Computed values

monoclinic Mg2Na3O6Os (C2/m) by r²SCAN → magnetic moment per atom 0.00 μB/atom
tetragonal NbTi2Zr (P4/mmm) by r²SCAN → magnetic moment per atom 0.00 μB/atom
orthorhombic La3PdSi3 (Imm2) by r²SCAN → magnetic moment per atom 0.09 μB/atom
Mn2NbS6 (C2/m) by r2SCAN+rVV10 → magnetic moment per atom 0.58 μB/atom
rhombohedral As2CrLa (R-3m) by r²SCAN → magnetic moment per atom 0.00 μB/atom
hexagonal Cd3RuY10 (P63/mmc) by r²SCAN → magnetic moment per atom 0.11 μB/atom
tetragonal AlO4Sr2 (I4/mmm) by r²SCAN → magnetic moment per atom 0.14 μB/atom
hexagonal FeHf2Zr6 (P-62m) by r²SCAN → magnetic moment per atom 0.00 μB/atom
triclinic Cl8MnRbZn2 (P-1) by r2SCAN+U+rVV10 → magnetic moment per atom 0.33 μB/atom
Ru2O3F3 (R-3) by r²SCAN → magnetic moment per atom 0.00 μB/atom
orthorhombic CsF7Pu2 (Cmmm) by r2SCAN+U → magnetic moment per atom 0.00 μB/atom
monoclinic BO3Pu (P21/m) by r²SCAN → magnetic moment per atom 1.00 μB/atom
trigonal CrF6Mg (P312) by r2SCAN+U → magnetic moment per atom 0.00 μB/atom
orthorhombic NbRu5V6 (Cmmm) by r²SCAN → magnetic moment per atom 0.16 μB/atom
orthorhombic Pd3ScTi2 (Cmmm) by r²SCAN → magnetic moment per atom 0.04 μB/atom
monoclinic AsO5Pu (C2/c) by r²SCAN → magnetic moment per atom 0.00 μB/atom